First-principles data

With r²SCAN+rVV10 with HSE06 band edges, we obtain for Pm-3m ScF3(110) on Pnma P2O5(100) a valence-band offset (ScF3 minus P2O5) of -0.621 eV and a conduction-band offset (ScF3 minus P2O5) of 0.565 eV.
Calculations on Fm-3m CaF2(110) on Pnma CaSnO3(100) with r²SCAN+rVV10 with HSE06 band edges yield a valence-band offset (CaF2 minus CaSnO3) of -2.08 eV and a conduction-band offset (CaF2 minus CaSnO3) of 3.20 eV.
Calculations on the hexagonal BN(0001)/SrCO3(100) interface with r²SCAN+rVV10 with HSE06 band edges yield a valence-band offset (BN minus SrCO3) of 0.640 eV and a conduction-band offset (BN minus SrCO3) of -0.245 eV.
With r²SCAN+rVV10 with HSE06 band edges, we obtain for the ε-GaSe(0001)/Bi2O2S(110) interface a valence-band offset (GaSe minus Bi2O2S) of -0.318 eV and a conduction-band offset (GaSe minus Bi2O2S) of 0.126 eV.
With r²SCAN+rVV10 with HSE06 band edges, we obtain for the MgF2(101)/InSe(0001) (P63/mmc) interface a valence-band offset (MgF2 minus InSe) of -4.64 eV and a conduction-band offset (MgF2 minus InSe) of 3.87 eV.
Calculations on the Si(110)/Bi2Al4O9(010) interface with r²SCAN+rVV10 with HSE06 band edges yield a valence-band offset (Si minus Bi2Al4O9) of 2.56 eV and a conduction-band offset (Si minus Bi2Al4O9) of -0.186 eV.
Calculations on P41212 SiO2(100) on P42/nmc ZrO2(100), fit 2 with r²SCAN+rVV10 with HSE06 band edges yield a valence-band offset (SiO2 minus ZrO2) of -0.0816 eV and a conduction-band offset (SiO2 minus ZrO2) of 1.78 eV.
Calculations on the SiGe(110)/Ba2ZrO4(001) interface with r²SCAN+rVV10 with HSE06 band edges yield a valence-band offset (SiGe minus Ba2ZrO4) of 2.80 eV and a conduction-band offset (SiGe minus Ba2ZrO4) of -0.804 eV.
Calculations on the NaCl(100)/orthorhombic BaTiO3(100) interface with r²SCAN+rVV10 with HSE06 band edges yield a valence-band offset (NaCl minus BaTiO3) of -0.122 eV and a conduction-band offset (NaCl minus BaTiO3) of 3.05 eV.
With r²SCAN+rVV10 with HSE06 band edges, we obtain for the KTaO3(100)/tetragonal BaTiO3(100) interface a valence-band offset (KTaO3 minus BaTiO3) of -0.809 eV and a conduction-band offset (KTaO3 minus BaTiO3) of -0.664 eV.
Calculations on the AlAs(110)/Ba2MgWO6(110) interface with r²SCAN+rVV10 with HSE06 band edges yield a valence-band offset (AlAs minus Ba2MgWO6) of 2.89 eV and a conduction-band offset (AlAs minus Ba2MgWO6) of 0.578 eV.
Calculations on the WSe2(0001)/Ca2SnO4(010) interface with r²SCAN+rVV10 with HSE06 band edges yield a valence-band offset (WSe2 minus Ca2SnO4) of 1.43 eV and a conduction-band offset (WSe2 minus Ca2SnO4) of -1.62 eV.
Calculations on the MgSiN2(100)/ZnGeN2(100) interface with r²SCAN+rVV10 with HSE06 band edges yield a valence-band offset (MgSiN2 minus ZnGeN2) of -0.543 eV and a conduction-band offset (MgSiN2 minus ZnGeN2) of 1.78 eV.
With r²SCAN+rVV10 with HSE06 band edges, we obtain for Fd-3m ZnCr2O4(111) on P63/mmc WSe2(0001) a valence-band offset (ZnCr2O4 minus WSe2) of -1.44 eV and a conduction-band offset (ZnCr2O4 minus WSe2) of 1.40 eV.
With r²SCAN+rVV10 with HSE06 band edges, we obtain for Fm-3m LiI(100) on R-3m KDyS2(0001), fit 3 (remark: 4f levels left out) a valence-band offset (LiI minus KDyS2) of -3.49 eV and a conduction-band offset (LiI minus KDyS2) of -1.69 eV.
Calculations on the NaCl(110)/Y6WO12(11-20) interface with r²SCAN+rVV10 with HSE06 band edges yield a valence-band offset (NaCl minus Y6WO12) of -1.12 eV and a conduction-band offset (NaCl minus Y6WO12) of 1.14 eV.
Calculations on the cubic ZnS(110)/CuBS2(101) interface with r²SCAN+rVV10 with HSE06 band edges yield a valence-band offset (ZnS minus CuBS2) of -0.955 eV and a conduction-band offset (ZnS minus CuBS2) of -0.288 eV.
Calculations on the KYS2(0001)/RbErS2(0001) interface, fit 2 with r²SCAN+rVV10 with HSE06 band edges (remark: 4f levels left out) yield a valence-band offset (KYS2 minus RbErS2) of -0.0543 eV and a conduction-band offset (KYS2 minus RbErS2) of 0.0349 eV.
Calculations on the Zn2SiO4(11-20)/PbTe(100) interface with r²SCAN+rVV10 with HSE06 band edges yield a valence-band offset (Zn2SiO4 minus PbTe) of -2.74 eV and a conduction-band offset (Zn2SiO4 minus PbTe) of 1.72 eV.
With r²SCAN+rVV10 with HSE06 band edges, we obtain for the TeO3(01-12)/GeAsSe(001) interface a valence-band offset (TeO3 minus GeAsSe) of -1.93 eV and a conduction-band offset (TeO3 minus GeAsSe) of -1.06 eV.
With r²SCAN+rVV10 with HSE06 band edges, we obtain for the Li2O(111)/LaGaO3(110) interface a valence-band offset (Li2O minus LaGaO3) of 1.67 eV and a conduction-band offset (Li2O minus LaGaO3) of 2.84 eV.
Calculations on the CaF2(110)/RbPrSe2(10-14) interface, fit 3 with r²SCAN+rVV10 with HSE06 band edges (remark: 4f levels left out) yield a valence-band offset (CaF2 minus RbPrSe2) of -4.63 eV and a conduction-band offset (CaF2 minus RbPrSe2) of 2.35 eV.
Calculations on the RbSmO2(0001)/CaSc2O4(100) interface with r²SCAN+rVV10 with HSE06 band edges (remark: 4f levels left out) yield a valence-band offset (RbSmO2 minus CaSc2O4) of 0.390 eV and a conduction-band offset (RbSmO2 minus CaSc2O4) of 0.0788 eV.
Calculations on the AlN(0001)A/rhombohedral MoS2(0001) interface with r²SCAN+rVV10 with HSE06 band edges yield a valence-band offset (AlN minus MoS2) of -0.624 eV and a conduction-band offset (AlN minus MoS2) of 3.61 eV.
Calculations on the Li2ZrF6(10-10)/trigonal SiO2(01-11) interface with r²SCAN+rVV10 with HSE06 band edges yield a valence-band offset (Li2ZrF6 minus SiO2) of -1.44 eV and a conduction-band offset (Li2ZrF6 minus SiO2) of -0.324 eV.
Calculations on Fd-3m C(110) on P63mc AlN(11-20) with r²SCAN+rVV10 with HSE06 band edges yield a valence-band offset (C minus AlN) of 2.13 eV and a conduction-band offset (C minus AlN) of 1.79 eV.
With r²SCAN+rVV10 with HSE06 band edges, we obtain for the PbS(111)/Rb2PtCl6(111) interface a valence-band offset (PbS minus Rb2PtCl6) of 2.44 eV and a conduction-band offset (PbS minus Rb2PtCl6) of -0.134 eV.
With r²SCAN+rVV10 with HSE06 band edges, we obtain for P63/m Si3N4(0001) on R-3m CdCl2(0001) a valence-band offset (Si3N4 minus CdCl2) of 2.65 eV and a conduction-band offset (Si3N4 minus CdCl2) of 3.58 eV.
With r²SCAN+rVV10 with HSE06 band edges, we obtain for the AgCl(100)/BaNb2O6(001) interface, fit 2 a valence-band offset (AgCl minus BaNb2O6) of 1.20 eV and a conduction-band offset (AgCl minus BaNb2O6) of -0.778 eV.
With r²SCAN+rVV10 with HSE06 band edges, we obtain for the BiO2(100)/WSe2(0001) interface a valence-band offset (BiO2 minus WSe2) of -1.10 eV and a conduction-band offset (BiO2 minus WSe2) of -0.205 eV.
Calculations on the NaCl(100)/IrP3(110) interface, fit 3 with r²SCAN+rVV10 with HSE06 band edges yield a valence-band offset (NaCl minus IrP3) of -4.34 eV and a conduction-band offset (NaCl minus IrP3) of 1.65 eV.
Calculations on the BiOI(001)/SrWO4(001) interface with r²SCAN+rVV10 with HSE06 band edges yield a valence-band offset (BiOI minus SrWO4) of 1.21 eV and a conduction-band offset (BiOI minus SrWO4) of -2.73 eV.